DFT results

MgAgInSe₂S in Cm was studied in CAM-B3LYP (remark: doubtful: it includes the strain energy of another functional's geometry), where its mixing enthalpy with respect to Cm MgAgInSe₃ and Cm MgAgInS₃ equals 13.26 meV per atom.